First-principles data

- Cu(C3H4O3N)2·2H2O (P-1, #2): r2SCAN+rVV10 mean Bader atomic volume of nitrogen 11.4 Å³, mean Bader atomic volume of hydrogen 3.9 Å³, mean Bader atomic volume of copper 9.7 Å³, mean Bader atomic volume of carbon 7.4 Å³, mean Bader atomic volume of oxygen 15.6 Å³
- GdScBr6 (C2, #5): HSE06 hybrid DFT calculated direct gap Eg^dir 4.25 eV
- KLiPbCl4 (P21/m): r2SCAN+rVV10 occupied Cl 3p band centre relative to the VBM -1.49 eV
- MgZr (P4/nmm): r2SCAN meta-GGA nearest-neighbour Mg–Mg distance 3.08 angstrom, nearest-neighbour Zr–Zr distance 3.08 angstrom